## C12A7 electride (Ca6Al7O16), (110) facet
DFT (r2SCAN) results
γ_surf: 1.24 J m⁻²

## VNiP (space group Pnma), (111) surface
DFT (r2SCAN) results
γ_surf: 2.02 J m⁻²

## trigonal V3SCl7(11-20) surface (space group P3m1)
r2SCAN+rVV10 results
γ_surf: 0.55 J m⁻²

## TiTaN2 (space group P4/mmm), (001) surface
DFT (r2SCAN) results
γ_surf: 1.48 J m⁻²

## hexagonal Sc7P3(10-12) surface (space group P6_3mc)
DFT (r2SCAN) results
γ_surf: 1.33 J m⁻²

## orthorhombic LiCuZrTe3(100) surface (space group Pnma)
DFT (r2SCAN) results
γ_surf: 0.13 J m⁻²

## trigonal HfTiN(0001) surface (space group P3m1)
DFT (PBEsol) results
γ_surf: 2.28 J m⁻²

## MgBeTe2 (space group I-42d), (114) surface
r2SCAN+rVV10 results
γ_surf: 0.65 J m⁻²

## Hf2SnC MAX phase(10-11) surface (space group P6_3/mmc)
DFT (r2SCAN) results
γ_surf: 1.85 J m⁻²

## orthorhombic Y3Pd2Si3(010) surface (space group Cmcm)
DFT (r2SCAN) results
γ_surf: 1.13 J m⁻²

## tetragonal Ag2AlBSe4(102) surface (space group I-4)
r2SCAN+rVV10 results
γ_surf: 0.52 J m⁻²

## tetragonal Mn2FeB2(201) surface (space group P4/mbm)
DFT (r2SCAN) results
γ_surf: 2.62 J m⁻²

## La4CoSn (space group C2/m), (110) surface
DFT (r2SCAN) results
γ_surf: 0.64 J m⁻²

## Ga6SnTe10 (space group C2), (111) surface
r2SCAN+rVV10 results
γ_surf: 0.27 J m⁻²

## cubic Sr3BiN(110) surface (space group Pm-3m)
r2SCAN+rVV10 results
γ_surf: 0.87 J m⁻²

## CaF2-type NiSi2(311) surface, spin-restricted
DFT (r2SCAN) results
γ_surf: 1.39 J m⁻²